Computed values

| crystal | symmetry | case | expt. | theory | result |
|---|---|---|---|---|---|
| Mg₂SrH₆ | P4/mmm | - | - | HSE06 hybrid DFT | lowest zone-center optical phonon frequency (negative if imaginary) 163.6 1/cm |
| BeO | I4/m | - | BeO (alpha, P63mc): density = 3.03 g/cm³ (300 K) | r2SCAN meta-GGA | density ρ 2.600 g cm⁻³; average nearest-neighbour interatomic distance 1.579 Å; a-axis length 6.794 Å; lattice parameter c 2.769 Å; shortest distance between beryllium and a neighbouring atom 1.579 Å |
| RuLi | P6̄m2 | - | - | r2SCAN meta-GGA | DOS within ~0.2 eV of EF 0.812 states/eV per atom; mean Fermi speed 5.517 10⁵ m/s; isotropically averaged Drude plasma energy 8.058 eV; unscreened plasma energy in the basal plane 9.860 eV; Drude plasma energy ħω_p along the c axis 0.583 eV; (ρλ)_avg over directions 5.489 10⁻¹⁶ Ω m² |
| ordered Sc₀.₂₅In₀.₂₅Ga₀.₅N | P3m1 | at 1.5 GPa | - | r2SCAN meta-GGA | a-axis length 3.347 Å; lattice parameter c 10.83 Å; density ρ 5.616 g cm⁻³; average nearest-neighbour interatomic distance 1.999 Å; minimum first-shell distance around Ga 1.934 Å; d_max from Ga to its first coordination shell 2.019 Å |
| Rb3TeF | Pm-3m | - | - | PET-OMAD-S+D3(BJ) (machine-learned potential) | mean atomic volume 30.8 A^3/atom |
| SnCdPb₂Se₄ | R3̄m | - | - | r2SCAN meta-GGA | a-axis length 4.252 Å; lattice parameter c 41.68 Å; density ρ 7.338 g cm⁻³; average nearest-neighbour interatomic distance 2.976 Å |
| SnZr₂ | I4/mcm | - | - | AM05 | computed energy band gap 0.00 eV |
| Be2Si2P3As | C2 | - | - | PBEsol0 | computed smallest valence-to-conduction band gap at the same k-point 2.359 eV |